First-principles data

| Formula | Symmetry | Method | Highest polar longitudinal frequency [cm-1] |
|---|---|---|---|
| trigonal Mn₄O₉Ta₂ | P3̄c1, #165 | r²SCAN+U and HSE06 | 770 |
| orthorhombic B₂BaS₆ | Cmce, #64 | r²SCAN | 711 |
| Ruddlesden-Popper F₇K₃Ni₂ | - | r²SCAN+U and HSE06 | 516 |
| AgBiSnS4 | Imma | r²SCAN and r²SCAN+rVV10 | 317 |
| orthorhombic AgBa₂F₈ | Immm, #71 | r²SCAN and HSE06 | 606 |
| rhombohedral P₂Se₆Zn₂ | R3̄, #148 | r²SCAN and r²SCAN+rVV10 | 450 |
| orthorhombic CuNi₃O₄ | Cmmm, #65 | r²SCAN+U and HSE06 | 612 |
| trigonal Be₂MgP₂ | P3̄m1, #164 | r²SCAN | 571 |
| monoclinic CoF₈Y₂ | C2/m, #12 | r²SCAN+U and HSE06 | 653 |
| monoclinic AlCuSSe | Cc, #9 | r²SCAN | 473 |
| SrFe(CO3)2 | P-1 | r²SCAN+U and HSE06 | 1581 |
| rock-salt MnTe | Fm3̄m, #225 | r²SCAN+rVV10 and HSE06 | 190 |
| gamma-CaO₆P₂ | - | r²SCAN | 1330 |
| triclinic ClLuO₄W | P1̄, #2 | r²SCAN | 1008 |
| monoclinic C₁₂H₈MnN₄S₂ | C2/c, #15 | r²SCAN+rVV10 and HSE06 | 3222 |
| Nowotny–Juza AsCdLi | - | r²SCAN | 294 |
| trigonal BaMg₅Sb₄ | P3̄m1, #164 | r²SCAN and r²SCAN+rVV10 | 258 |
| pseudowollastonite-type BaGeO₃ | - | r²SCAN | 869 |
| rhombohedral CrFe₂O₁₂P₃ | R3̄c, #167 | r²SCAN+U and HSE06 | 1291 |
| brannerite-type CdO₆V₂ | - | r²SCAN | 969 |
| monoclinic InO₄Ru | P2/c, #13 | r²SCAN and HSE06 | 766 |
| BaGa2Te2Se2 | Cccm | r²SCAN and r²SCAN+rVV10 | 259 |
| trigonal AlO₃Si | P3̄1m, #162 | r²SCAN | 997 |
| monoclinic BiS₂ | C2/m, #12 | r²SCAN and r²SCAN+rVV10 | 299 |